ordered YSc0.5AlIn1.5N4 (space group Cmm2) by DFT (r2SCAN) (remark: doubtful: the cell and its end members may not have kept one structure) → mixing energy relative to Y2Sc3In3N8 and Y2Al3In3N8 in the Cmm2 structure 144.7 meV atom⁻¹